Calculated properties

DFT (r2SCAN) run on As substituting for Si at the Σ5 (210)[001] symmetric tilt grain boundary in diamond-cubic Si, substituting for Si 1.9 Å from the boundary plane, charge +1, one solute atom per 0.99 nm² (remark: not checked against measurements; no finite-size charge correction) finished: E_seg relative to a substitutional site in bulk Si (negative if bound) = -0.02 eV